DFT results

bixbyite indium oxide in No. 206, gallium-gallium pair (GaIn–GaIn), charge +1, spin 1/2, on the In site with 6 O at a mean 2.18 Å and the In site with 6 O at a mean 2.19 Å, about C1 symmetry, nucleus: In with 6 O at 2.09 to 2.32 Å, 4.85 Å from the atom with the most spin | HSE06 | ¹¹⁵In nuclear quadrupole coupling constant -198 MHz | EFG asymmetry parameter η 0.26 | Voronoi spin population of the atom 0.000 electrons | PAW-sphere s spin population of the atom -0.001 electrons | atomic d spin population ρd (PAW sphere) 0.001 electrons